{"compound": "ScGaAlN3", "space_group": "P6_3mc", "method": "PET-MAD-S 1.6 (machine-learned potential)", "compression modulus [GPa]": 174}
{"compound": "LaInS2", "space_group": "R-3m", "method": "WC", "compression modulus [GPa]": 47}
{"compound": "AlGa2PAs2", "space_group": "I-4m2", "method": "LDA", "compression modulus [GPa]": 79}
{"compound": "NbWAl", "space_group": "Imma", "method": "PET-OMat-S (machine-learned potential)", "compression modulus [GPa]": 187}
{"compound": "KAlS2", "space_group": "I-42d", "method": "PET-OMAD-S+D3(BJ) (machine-learned potential)", "compression modulus [GPa]": 37}
{"compound": "In2AlNP2", "space_group": "P3m1", "method": "PBEsol", "compression modulus [GPa]": 86}
{"compound": "SrMg2PtZn", "space_group": "I4mm", "method": "PBEsol", "compression modulus [GPa]": 51}
{"compound": "MgSn2HgS4", "space_group": "P2/m", "method": "PBEsol", "compression modulus [GPa]": 69}
{"compound": "CaPdAs2O6", "space_group": "R3", "method": "MACE-MPA-0 (machine-learned potential)", "compression modulus [GPa]": 64}
{"compound": "Ba4Hg", "space_group": "I4/m", "method": "PET-OMat-S (machine-learned potential)", "compression modulus [GPa]": 11}
{"compound": "Y2In2Se3S3", "space_group": "P1", "method": "SevenNet-0 (machine-learned potential)", "compression modulus [GPa]": 53}
{"compound": "CaAgSeCl", "space_group": "R-3m", "method": "rVV10", "compression modulus [GPa]": 36}
{"compound": "TaTiGe2Si2", "space_group": "C2", "method": "PBEsol", "compression modulus [GPa]": 159}
{"compound": "MgLu3O", "space_group": "Pm-3m", "method": "PBEsol", "compression modulus [GPa]": 82}
{"compound": "Zr2SSeTe2", "space_group": "P3m1", "method": "rVV10", "compression modulus [GPa]": 32}
{"compound": "Zr4CN3", "space_group": "I4/mmm", "method": "PBEsol", "compression modulus [GPa]": 261}
{"compound": "YScSi2O7", "space_group": "C2", "method": "PET-OMAD-S (machine-learned potential)", "compression modulus [GPa]": 145}
{"compound": "Cd4HgS5", "space_group": "I-4m2", "method": "PBEsol", "compression modulus [GPa]": 61}
{"compound": "KRbHgTe", "space_group": "F-43m", "method": "WC", "compression modulus [GPa]": 16}
{"compound": "NaKHgTe", "space_group": "F-43m", "method": "PBEsol", "compression modulus [GPa]": 20}
{"compound": "AgCuAl4", "space_group": "P4/mcc", "method": "PET-MAD-S 1.6 (machine-learned potential)", "compression modulus [GPa]": 103}
{"compound": "AgTaSe3", "space_group": "Cmcm", "method": "PET-OMat-S (machine-learned potential)", "compression modulus [GPa]": 66}
{"compound": "Zn3InAl", "space_group": "P6_3mc", "method": "PET-OMat-S (machine-learned potential)", "compression modulus [GPa]": 55}
{"compound": "Li3Cl2At", "space_group": "Imm2", "method": "PBEsol", "compression modulus [GPa]": 20}
{"compound": "Nb2MnRu", "space_group": "Fm-3m", "method": "HSE12", "compression modulus [GPa]": 252}
{"compound": "Ta2WIr", "space_group": "Fm-3m", "method": "HSE06", "compression modulus [GPa]": 284}
{"compound": "LaAu4In", "space_group": "F-43m", "method": "MACE-MPA-0 (machine-learned potential)", "compression modulus [GPa]": 83}
{"compound": "In5AsSb4", "space_group": "I-4", "method": "PBEsol", "compression modulus [GPa]": 45}
{"compound": "Li2Pd3Zn", "space_group": "P4/mmm", "method": "HSE06", "compression modulus [GPa]": 91}
{"compound": "Ra2YPO6", "space_group": "Fm-3m", "method": "r2SCAN", "compression modulus [GPa]": 158}
{"compound": "KLaSnF6", "space_group": "P3", "method": "HSE06", "compression modulus [GPa]": 41}
{"compound": "IrNiCuAl3", "space_group": "P4mm", "method": "PBEsol", "compression modulus [GPa]": 179}